Computed values

Q: What does r²SCAN give for rhombohedral Y2Fe12Co5 in R-3m?
A: The largest atomic moment is 2.86 μB, the magnetisation is 1.80 T, the size of the spin polarisation at Fermi level is 58 % and the lead of parallel spins over the best other order is 113 meV per magnetic atom.